crystal	functional	remark	result
cubic ZnTe (110)/cubic Na<sub>2</sub>Se (111) interface	r²SCAN+rVV10 with HSE06 band edges	-	valence band step from the substrate to the film -0.556 eV; conduction band step from the substrate to the film -1.47 eV
P63/mmc Ti2AlC(0001) on I4/mmm ZrAl3(101)	r²SCAN+rVV10	-	work of separation 3.61 J/m^2; shortest interfacial contact distance 2.48 Å; work function difference (film minus the substrate) 0.432 eV
rhombohedral PtCoO<sub>2</sub> (0001)/monoclinic Pt<sub>5</sub>Se<sub>4</sub> (001)	r²SCAN+rVV10	-	work of separation 3.18 J/m^2; shortest interfacial contact distance 2.38 Å; work function difference (film minus the substrate) 0.117 eV
P213 CoSi(100) on P-4m2 CdZnTe2(001) [zincblende (100)]	r²SCAN+rVV10 with HSE06 band edges	this method failed a lab check: a barrier's change between two metals on one substrate	electron injection barrier 0.826 eV; hole injection barrier 0.703 eV
rhombohedral LaAlO<sub>3</sub> (10-14)/tetragonal CuInS<sub>2</sub> (110)	r²SCAN+rVV10	-	work of separation 1.36 J/m^2; shortest interfacial contact distance 2.18 Å; interfacial dipole -1.01 eV
interface of β-In<sub>0.5</sub>Ga<sub>1.5</sub>O<sub>3</sub> with β-In<sub>0.25</sub>Ga<sub>1.75</sub>O<sub>3</sub>, coherently strained to (010)-oriented β-In<sub>0.25</sub>Ga<sub>1.75</sub>O<sub>3</sub>	a dielectric-dependent hybrid+SOC	-	conduction band step from the first layer to the second layer 0.231 eV; calculated bandgap of the first layer 4.45 eV; calculated bandgap of the second layer 4.75 eV
cubic Cu (100)/cubic BaTe (100)	r²SCAN+rVV10	-	shortest interfacial contact distance 2.98 Å; interfacial dipole 1.77 eV
Pm-3m AuZn(110) on I4/mmm CaO2(001)	r²SCAN+rVV10	-	shortest interfacial contact distance 1.94 Å; interfacial dipole 0.829 eV